HSE06 gives an O vacancy (charge +1; the missing O was bonded to 2 In and 2 Zn; nearest metals Zn at 1.9 Å, In at 2.2 Å, In at 2.3 Å, Zn at 2.5 Å and Zn at 3.2 Å) in amorphous phase of InGaZnO₄ (270 K/ps quench) (remark: not checked against measurements; a learned potential made the glass) an energy relative to the mean of the two neighbouring charge states (positive if this form is never stable) of 0.40 eV.
HSE06 predicts that an O vacancy (charge +1; the missing O was bonded to 2 In and 2 Zn; nearest metals Zn at 2.0 Å, In at 2.1 Å, In at 2.4 Å, Zn at 2.8 Å and In at 3.4 Å) in a-InGaZnO (In:Ga:Zn = 2:1:3) (remark: not checked against measurements; a learned potential made the glass; it may ionize in a larger cell) has an energy relative to the mean of the two neighbouring charge states (positive if this form is never stable) of 0.35 eV.